Simulation summary

O3 adsorbed on bare IrO2(110), coverage 0.83 per nm², intact / rev-vdW-DF2 (remark: the thin slab distorts) / shortest O(adsorbate)-Ir(surface) bond length: 1.93 Å